Computed values

With GGA-PBEsol, we obtain for Mg<sub>3</sub>Rh<sub>2</sub>PdIn<sub>3</sub> (P-62m) a formation energy from the elements of -0.4 eV/atom.

With vdW-DF-cx, we obtain for InAt<sub>3</sub> (C2/m) a harmonic average of the effective mass of holes over crystal directions of 0.956 m₀.